First-principles data

AcCaPH2 in Cmcm by DFT-HSE06 -> calculated Eg 1.29 eV